Computed values

| Crystal | Symmetry | System | Theory | Remark | Result |
|---|---|---|---|---|---|
| non-crystalline Si4O5N2 | - | one HCl molecule, saddle point at the diffusion bottleneck in one simulation cell, ring of 7 Si + 3 N + 4 O, center 2.14 Å from the nearest unperturbed host atom, closest contact d(H–O) = 1.55 Å | r2SCAN+rVV10 | a learned potential made the glass; for the intact gas, which may also react with the glass; a lower path may be missing; the top is approximate, as no saddle converged | rigid-host harmonic ω_max of the guest 2420 cm-1; rigid-host harmonic frequency ω of guest mode 2 (in descending order of frequency) 790 cm-1; harmonic vibrational frequency of the guest's 3rd highest mode with the glass atoms frozen 500 cm-1; 4th highest harmonic eigenfrequency of the guest with the glass immobilised 310 cm-1; 5th highest harmonic eigenfrequency of the guest with the glass immobilised 220 cm-1 |
| W (tungsten) | Im-3m | vacancy-trapped helium, exposed to He at a partial pressure of 1 bar, vacancy population equilibrated, in the absence of compound formation | PBEsol on rescaled r2SCAN geometries | not checked against measurements | base-10 logarithm of the solid solubility of helium at 100 °C in atoms per matrix atom -73.4; base-10 logarithm of the solid solubility of helium at 400 °C in atoms per matrix atom -43.4; base-10 logarithm of the solid solubility of helium at 800 °C in atoms per matrix atom -29.5 |
| monoclinic HfO2 | P21/c | Ce on Hf's site | DD-RSH-CAM | not checked against measurements | spectral width of the emission at T = 300 K (h⁺ capture, initial q = -1) 0.74 eV |
| gas-phase DI channel e⁻ + WO2Cl → 2e⁻ + WOCl⁺ + O | - | - | PBE0-D3(BJ)//ωB97X-D3(BJ) | not checked against measurements | 0 K thermochemical limit for the reaction 15.46 eV |
| gaseous RhCp | - | - | ωB97M-V//ωB97X-D3(BJ) | the singlet is spin-contaminated, so the true gap may be twice this | singlet–triplet splitting E(S) − E(T) 27.8 kJ/mol |
| P-doped amorphous SiO2 (PSG) with eight Si atoms for every P atom (simulation cell Si32P4O74) | - | reaction P-O + HF → P-F + H-O of one molecule with one P-O bond, attack on P in one PO4 unit, breaking a representative 1.55 Å bond to the O that bridges 1 P and 1 Si at 147° | rev-vdW-DF2 on r2SCAN+rVV10 geometries | the same calculation in r2SCAN+rVV10 missed its lab check on reaction energies; the glass is a bond-switching model | reaction energy relative to the gas-phase molecule and the pristine glass (negative = exothermic) 0.02 eV |
| α-cristobalite SiO2(101) with single silanols (one OH per surface Si) at 4.9 per nm² | - | reaction O-H* + SiMe3(NMe2) + MeNH2 → O-SiMe3* + HNMe2 + MeNH2 (first ligand exchange), 1.63 nm² surface cell | HSE06-D3(BJ)//r2SCAN+rVV10 | r2SCAN+rVV10 missed its lab check on barriers; a higher saddle may lie on the way; a lower path may exist | activation barrier relative to the adsorbed state 1.20 eV; saddle-point energy relative to the separated reactants -0.63 eV; backward barrier from the adsorbed products 0.96 eV |
| NiSi2 | - | B step (close-packed, with a triangular microfacet) on the (111) surface, fluorite structure, unreconstructed, terrace ending in a whole Si-Ni-Si layer, one layer high, from the vicinal (221) surface with terraces 11.0 Å wide, third lowest-energy edge termination in PBEsol at midway chemical potentials, whose least coordinated atom is Si with 4 neighbours, with 1 more Si atom per period than the crystal and its terraces would have, for the Si atom with 9 neighbours within 2.80 Å | DFT (PBEsol) | - | z − z_bulk (z along the outward normal of the vicinal surface) 0.33 Å; mean bond strain with respect to the bulk crystal 2.7 % |
| silicon-I | - | interstitial Nb atom, charge +2, spin 3/2, about Td symmetry, nucleus: Si with 4 Si at 2.35 to 2.36 Å, 4.54 Å from the atom with the most spin, mean of 12 alike | DD-PBE0 on HSE06 geometries | sensitive to the k-mesh | atomic spin population (Voronoi partitioning) 0.008 electrons |
| one Sn atom filling a single Ni vacancy 0.5 Å beneath the Ni/Si-terminated (111) facet of NiSi | - | cell edges b₀ < a₀ < c₀ | BEEF-vdW on rescaled rev-vdW-DF2 geometries | the same calculation in rev-vdW-DF2 missed its lab check on pure metals; a host atom moved far off its site; reference state: metastable, as a structure with a displaced host atom lies over 1 eV lower | solute segregation energy (zero at the corresponding site 4.0 Å deep, negative where this site is more stable) -3.14 eV |
| 1,2,4-triazole adsorbed on amorphous Si3N4 with 4.3 NH2 and 4.3 NH per nm² | - | coverage 0.86 per nm², intact | RPBE-D3//r2SCAN+rVV10 | not checked against measurements; one small patch, and a learned potential made the glass; the surface is metastable, as it has a lower form | electronic adsorption energy ΔE_ads, exothermic negative -1.03 eV |
| TaSi2 (tantalum disilicide) | P6_222 | vacancy-mediated migration of Pt, substitutional on the Si site, paired with V_Si | DFT (r2SCAN) | - | Bader charge on Pt at the saddle point -1.25 e; transition-state platinum magnetic moment 0.0 μ_B; V_rel (saddle point) 2.4 Å3; shortest Pt-Si interatomic distance at the saddle point 2.46 Å; shortest Pt-Ta interatomic distance at the saddle point 2.61 Å |
| aqueous conversion of [Cu(C4H13N3)(H2O)2]²⁺ (square pyramidal, doublet, ligand bound by 3 amine N) to [Cu(C4H13N3)(H2O)3]²⁺ (octahedral, doublet, ligand bound by 3 amine N) | - | balanced by liquid water; ligand, in any protonation state: diethylenetriamine | PBE0-D3(BJ)/SMD//B3LYP-D4 with no outer waters | not checked against measurements | standard Gibbs energy change at 25 °C 7.2 kJ/mol |
| intermediate in the gas-phase ligand-exchange reaction MoOCl4 + AlH(CH3)2 → MoH(O)Cl3 + Al(CH3)2Cl | - | spin singlet, original and newly formed bonds coexisting | ωB97X-D3(BJ) (ωB97X-V for some structures) | - | entropy minus the summed entropies of the isolated reactants, all at 1 bar and 298 K -158.7 J/(mol K) |
| wurtzite GaN with Mg on 8.33% of the cation sites and Hf on 8.33% of the cation sites | - | stress-free, one quasi-random Ga40Mg4Hf4N48 cell, uniform polarization reversal through the layered hexagonal structure | HSE06 on r2SCAN+rVV10 geometries | - | calculated band-gap energy (at the transition state) 2.6 eV |
| amorphous In-Zn mixed oxide with a molar In-to-Zn ratio of 1:2 | - | In atom (neighbours O at 2.10, 2.16, 2.16, 2.22, 2.30 and 2.56 Å; nearest metal Zn at 3.06 Å; 4.36 Å from the defect) at interstitial H (charge 0; as H on metal; nearest metals Zn at 1.7 Å, In at 2.4 Å, Zn at 2.8 Å, In at 2.9 Å and Zn at 3.1 Å) | HSE06 on r2SCAN geometries | a learned potential made the glass; the structure isn't a minimum in HSE06; this method's Ga and In couplings were 30 to 70% too small in two measured radicals; the isotropic part lacks core polarization; this form is never the stable one in HSE06 | ¹¹⁵In isotropic hyperfine coupling constant -70.5 MHz; smallest-magnitude principal value of the ¹¹⁵In hyperfine tensor -68.0 MHz; principal ¹¹⁵In hyperfine coupling constant of intermediate magnitude -71.5 MHz; ¹¹⁵In A-tensor principal value (largest by absolute value) -72.1 MHz |
| polar orthorhombic (Pca21) Hf0.25Zr0.75O2 with Ca on 3.12% of the cation sites and compensating vacancies on 1.56% of the O sites | - | cell and ions relaxed to zero stress, single Zr24Hf7CaO63 SQS cell | r2SCAN+rVV10 | not checked against measurements | B_H 211 GPa; Hill shear modulus, G_H 104 GPa |
| native oxide of Co metal (wurtzite CoO(0001) model, 5.7 bridging OH groups per nm²) | - | reaction HfCl4 → HfCl3* + Cl* at a full inhibitor layer of acetic acid (bound by AcOH + OH* → C2H3O2* + H2O; 5.7 per nm²), 1.40 nm² supercell | r2SCAN+rVV10 | an unconfirmed saddle | partial charge of the reacting O atom at the transition state from Bader analysis -1.28 e; partial charge of the reacting Co atom at the transition state from Bader analysis 1.32 e; partial charge of the reacting Hf atom at the transition state from Bader analysis 2.56 e; partial charge of the reacting Cl atom at the transition state from Bader analysis -0.68 e |
| adsorbed Br atom on Mo(321) | - | - | optB88-vdW//rev-vdW-DF2 | the same calculation in rev-vdW-DF2 missed its lab check on binding energies | harmonic free energy of adsorption at 10 Pa and 200 °C -3.24 eV; harmonic free energy of adsorption at 10 Pa and 300 °C -3.04 eV; harmonic free energy of adsorption at 10 Pa and 400 °C -2.83 eV |
| single HCl molecule on suspended graphene with a one-ring hexavacancy whose 6 edge carbons are substituted by nitrogen | - | - | transition-state theory on RPBE-D3(0) on r2SCAN+rVV10 geometries | not checked against measurements; rough, by a factor of ten or more; no tunnelling | log10 of the number of permeation-barrier crossings per pore per second from feed gas at 1 bar and 25 °C -11.1; log10 of the number of permeation-barrier crossings per pore per second from feed gas at 1 bar and 400 °C -2.3 |
| one In atom on free-standing monolayer 1H-WSe2 with two neighbouring Se vacancies in the upper face | - | - | r2SCAN+rVV10 | this method missed its lab check | binding energy at the most stable site, relative to the free atom (positive = bound) 2.34 eV; E_TS − E_free atom for penetration through the sheet 2.27 eV; relative energy of the deepest site (zero: In atom in its bulk) 0.31 eV; energy change on moving one In atom from the bulk to the transition state for crossing the sheet 4.91 eV; energy change from an adatom on the pristine sheet to the most stable site -1.51 eV; energy relative to an adatom on the pristine sheet at the transition state for passing through 3.09 eV |
| the intermediate in the aqueous cleavage of the Ta-O bond of TaO(OH)2-OTaO(OH)2 (a cluster model of Ta2O5) by NH3 | - | 3 further explicit waters, etchant at 1 mol/L, a path on which the metal first binds the new group; at this point: with the bond whole and a new group other than water on the metal | B3LYP-D4/C-PCM | - | Ta-O bond distance (bond to the leaving group) 1.899 Å; new-bond length d(Ta–N) 2.336 Å; bond angle between the newly attached and departing groups 83 ° |
| zinc-blende gallium arsenide | - | Ge replacing As | DD-RSH-CAM | - | nearest-neighbour Ge–Ga distance, charge state 0 2.41 Å; displacement of Ge from the lattice site in charge state 0 0.02 Å |
| Rh(111) (clean surface) | - | N atom (in C4H12N2Si; bonded to 2 C and Si, and to Rh of the surface) of reacted SiH2(NMe2)2 (split into C4H12N2Si (on Rh) and 2 × H (on Rh)), adsorption density 1.01 nm⁻² | RPBE ΔSCF on r2SCAN+rVV10 geometries | not checked against measurements; other products may be lower | core-level N 1s binding-energy shift (relative to N bonded to 2 C and Si in gaseous SiH2(NMe2)2, after adding the adsorbate-free surface's work function) -0.06 eV |